Simulation summary

Task: estimate the DFT (PBEsol) result for a (1 1 0)-oriented surface of ZrGeSi (F222) (4.4 Å film).
Answer: mean nearest-neighbour distance 2.541 Å, slab thickness between the outermost nuclei 2.550 Å and minimum interatomic distance 2.496 Å

Q: What does DFT-LDA give for a two-dimensional (2D) nanosheet of CdGeI₄ (Pm) (1 layer)?
A: The electron affinity (EA) is 3.82 eV.